- Q³ α-cristobalite SiO2(101) surface (4.9 SiOH nm⁻²), those unreacted O-H bonds that were held in place (5 per cell) around the step O-HfCl3* + H → O-HfCl2* + HCl (earlier: HfCl4 binds at O-H and loses Cl as HCl), 1.6 nm² cell: finite-field PBEsol (remark: not checked against measurements; each bond is taken as a local mode) summed infrared intensity of their stretches (before the step, field normal to the surface) 162 km/mol
- 4H-SiC(11-20) with adsorbed H covering the rest of the surface, those unreacted C-H bonds that were held in place (7 per cell) around the step SiH4(g) → SiH3* + H* (at two bonded surface atoms (bare Si and bare C)), 1.1 nm² cell: finite-field PBEsol (remark: not checked against measurements; each bond is taken as a local mode) summed infrared intensity of their stretches (before the step, field normal to the surface) 1 km/mol